Computed values

Task: estimate the DFT (PBEsol) result for NaDyS2 (R-3m, no. 166) (+2% equibiaxial strain in (11-20)).
Answer: average DOS within approximately ±0.2 eV of the Fermi level 1.475 states/eV per atom, Fermi velocity averaged over the Fermi surface 0.456 10⁵ m/s, spin polarisation near the Fermi level -100 %, max. atomic spin moment ms 4.819 μ_B, energy relative to the unstrained structure 5.163 meV per atom and average of the two in-plane principal stresses (tension taken as positive) 1.814 GPa

Task: estimate the PET-OMat-S (machine-learned potential) result for Ruddlesden-Popper Sr3Fe2O6 (I4/mmm, no. 139) (remark: not the ground state; without LO-TO splitting).
Answer: highest optical phonon frequency at Γ 626 cm^-1